Calculations on RuSi [Pnma] with r2SCAN yield an unscreened Drude plasma frequency ħω_p of 3.49 eV, a minimum principal-axis bare plasma energy ħω_p,min of 3.40 eV, a lowest plasmon energy of 23.71 eV, a solar energy absorption of an opaque layer of 52 %, a luminous transmittance of a 10 nm thick film of 27 % and a width of the hyperbolic region of 0.00 eV.
With r2SCAN, we obtain for In2MgSc2 [P4/mbm] an unscreened Drude plasma frequency ħω_p of 3.30 eV, a minimum principal-axis bare plasma energy ħω_p,min of 3.05 eV, a lowest plasmon energy of 12.48 eV, a plasmonic quality factor −ε_1/ε_2 at 633 nm of 0.48, a solar energy absorption of an opaque layer of 43 % and a luminous transmittance of a 10 nm thick film of 39 %.
Calculations on Ta2Ge [I4/mcm] with r2SCAN yield an unscreened Drude plasma frequency ħω_p of 3.75 eV, a minimum principal-axis bare plasma energy ħω_p,min of 3.36 eV, a lowest plasmon energy of 21.16 eV, a solar energy absorption of an opaque layer of 45 %, a luminous transmittance of a 10 nm thick film of 20 % and a width of the hyperbolic region of 0.00 eV.
With r²SCAN+rVV10, we obtain for La6RuIr2Cl3 [C2/m] an unscreened Drude plasma frequency ħω_p of 2.54 eV, a minimum principal-axis bare plasma energy ħω_p,min of 0.74 eV, a lowest plasmon energy of 10.96 eV, a solar energy absorption of an opaque layer of 60 %, a luminous transmittance of a 10 nm thick film of 47 % and a width of the hyperbolic region of 0.08 eV.
With r2SCAN, we obtain for Cu3Te2Se [Imm2] an unscreened Drude plasma frequency ħω_p of 4.91 eV, a minimum principal-axis bare plasma energy ħω_p,min of 4.22 eV, a lowest plasmon energy of 2.59 eV, an energy width of the transparent range above the plasmon of 0.00 eV, a plasmonic quality factor −ε_1/ε_2 at 633 nm of 3.8 and a solar energy absorption of an opaque layer of 28 %.
Calculations on Ti3Mn [Immm] with r2SCAN yield an unscreened Drude plasma frequency ħω_p of 3.84 eV, a minimum principal-axis bare plasma energy ħω_p,min of 3.41 eV, a lowest plasmon energy of 9.58 eV, a solar energy absorption of an opaque layer of 43 %, a luminous transmittance of a 10 nm thick film of 14 % and a width of the hyperbolic region of 0.00 eV.
With r2SCAN, we obtain for Ti8Ga4CN3 [P-3m1] an unscreened Drude plasma frequency ħω_p of 3.02 eV, a minimum principal-axis bare plasma energy ħω_p,min of 2.42 eV, a lowest plasmon energy of 15.84 eV, a solar energy absorption of an opaque layer of 46 %, a luminous transmittance of a 10 nm thick film of 19 % and a width of the hyperbolic region of 0.00 eV.
With r²SCAN+rVV10, we obtain for Ni5SiS2 [I4/mmm] an unscreened Drude plasma frequency ħω_p of 3.01 eV, a minimum principal-axis bare plasma energy ħω_p,min of 0.77 eV, a lowest plasmon energy of 20.37 eV, a plasmonic quality factor −ε_1/ε_2 at 633 nm of 0.08, a solar energy absorption of an opaque layer of 42 % and a luminous transmittance of a 10 nm thick film of 23 %.